{"compound": "Pd(001) on W5Si3(101) (W5Si3 structure)", "method": "r2SCAN+rVV10", "interfacial distance [Å]": 1.78}